DFT results

| crystal | space group | method | result |
|---|---|---|---|
| monoclinic LiPaS3 | C2/m | r²SCAN+rVV10 shifted to the HSE06 gap | index of refraction at 589 nm for light polarized perpendicular to the ab-plane 2.52; refractive index for 589 nm light polarised parallel to the b-axis 2.71; refractive index along the a axis at 589 nm 2.71 |
| Li3YBi2Se6 | C2/m | r²SCAN | ΔE_hull 4 meV per atom; cohesive energy per atom 3.58 eV/atom; D_calc 5.77 g/cm³; ΔEf with SOC -1.143 eV/atom |
| monoclinic C10H18N2O6Zn2 | P21/c | r²SCAN+rVV10 | ratio of bulk to shear moduli (K/G) 2.19; longitudinal wave velocity 4.59 km s⁻¹; transverse sound velocity 2.45 km s⁻¹; average sound speed v_avg 2.73 km s⁻¹; Debye temperature θD 408 K; κ_min 1.3 W m⁻¹ K⁻¹ |
| tetragonal CdLi4Pb2Pt | P-4m2 | r²SCAN | cell volume per atom 18.7 Å3/atom |
| orthorhombic BCrO4Sn | Pnma | r²SCAN+U | EFG tensor eigenvalue Vzz for Cr -4.49 ×10²¹ V/m²; EFG asymmetry (Cr) 0.57; abs(CQ) for Cr 16.3 MHz; highest Cr NQR frequency 8.58 MHz; EFG tensor eigenvalue Vzz for Sn -18.3 ×10²¹ V/m²; EFG asymmetry (Sn) 0.33 |
| hulsite (BFe3O5) | - | r²SCAN+U | net spin moment 0.00 Bohr magnetons per atom |
| Li2CaSiO4 | I-42m | r²SCAN | electron effective mass m* 0.52 m0 |
| orthorhombic PtRu5Sc6 | Immm | r²SCAN | mean atoms-in-molecules (AIM) charge on Sc 1.51 e; mean atoms-in-molecules (AIM) charge on Ru -1.46 e; mean atoms-in-molecules (AIM) charge on Pt -1.79 e |